Calculated properties

According to r2SCAN, a near-interface V_O–F defect in the o-Hf$_{0.5}$Zr$_{0.5}$O$_{2}$(100)/a-SiO$_{2}$ stack (d = 3.0 Å from interface 1, in the o-Hf$_{0.5}$Zr$_{0.5}$O$_{2}$ region) (remark: one site in one model; not checked against measurements) has a binding energy (positive if bound) relative to interstitial F 3.5 Å into the orthorhombic Hf0.5Zr0.5O2 (Fermi level at the CBM of orthorhombic Hf0.5Zr0.5O2) of 0.60 eV.